Computed values

| compound | space group | case | experiment | method | result |
|---|---|---|---|---|---|
| Ga4Se3S | P3m1 | Zn substituting for Ga (site 2 of 4), under +2% of biaxial strain in the (0001) plane, 25% Zn | - | PBE+D3(BJ) | lattice parameter along the a axis 3.812 Å; lattice parameter c 15.04 Å; mean dopant-site bond length (CN = 4) 2.338 Å; per-atom volume change ΔV/V0 -3.269 % |
| B₆P | R3̄m | - | a = 5.984, c = 11.85 Å (rhombohedral, hexagonal axes), density 2.6 g/cm³ (rhombohedral) | r²SCAN | lattice parameter along the a axis 5.978 Å; lattice parameter c 11.83 Å; volumetric mass density 2.608 g/cm3; average nearest-neighbor distance ⟨dNN⟩ 1.765 Å; minimum nearest-neighbour distance 1.735 Å |
| TiTaGe₂ | Amm2 | - | - | GGA-PBEsol | lattice parameter along the a axis 8.399 Å; b 3.033 Å; lattice parameter c 5.063 Å; volumetric mass density 9.631 g/cm3; average nearest-neighbor distance ⟨dNN⟩ 2.699 Å; minimum nearest-neighbour distance 2.686 Å |
| Zn2SnGeN4 | Pc | C substituting for N (site 3 of 4), 6.25% C | - | GGA-PBE | lattice parameter along the a axis 5.423 Å; b 6.688 Å; lattice parameter c 5.689 Å; mean dopant-site bond length (CN = 4) 2.071 Å; per-atom volume change ΔV/V0 0.519 % |
| 24R-SiC | - | As_C center (site 3 of 8), 12.5% As substitution | - | DFT-LDA | lattice parameter along the a axis 3.094 Å; lattice parameter c 64.33 Å; mean dopant-site bond length (CN = 4) 2.371 Å; per-atom volume change ΔV/V0 8.735 % |
| In₂Ga₂P₃As | Cmm2 | Te_As center, substituted fraction x = 1/4 | - | r²SCAN | lattice parameter along the a axis 8.159 Å; b 8.159 Å; lattice parameter c 5.791 Å; mean dopant-site bond length (CN = 4) 2.772 Å; per-atom volume change ΔV/V0 2.410 % |
| Ga₃Al₂As₄Sb | R3m | - | - | GGA-PBEsol | lattice parameter along the a axis 4.074 Å; lattice parameter c 49.96 Å |
| CsRbTeSe₄ | Cm | - | - | r²SCAN | lattice parameter along the a axis 11.53 Å; b 8.816 Å; lattice parameter c 5.359 Å |
| wurtzite AlP | P63mc | Zn substituting for Al, 1 in 18 | - | r²SCAN | lattice parameter along the a axis 3.860 Å; lattice parameter c 6.344 Å; mean dopant-site bond length (CN = 4) 2.370 Å; per-atom volume change ΔV/V0 -0.141 % |
| TiNbSi₄ | F222 | - | - | GGA-PBE | lattice parameter along the a axis 4.823 Å; b 8.343 Å; lattice parameter c 8.621 Å |
| CdZnSeTe | P1 | Cu_Zn center (next to 1 Se and 3 Te), substituted fraction x = 1/6 | - | r²SCAN | lattice parameter along the a axis 4.269 Å; b 7.431 Å; lattice parameter c 11.54 Å; mean dopant-site bond length (CN = 4) 2.534 Å; per-atom volume change ΔV/V0 -1.412 % |
| GeSi₂N₄ | Imma | C_N center (next to 1 Ge and 3 Si), 12.5% C substitution | - | GGA-PBEsol | lattice parameter along the a axis 5.612 Å; b 5.682 Å; lattice parameter c 7.933 Å; mean dopant-site bond length (CN = 4) 1.940 Å; per-atom volume change ΔV/V0 2.104 % |